DFT results

compound  space group  method  magnetic moment [Bohr magnetons per atom]
yttrium platinum borocarbide  No. 139  r2SCAN  0.00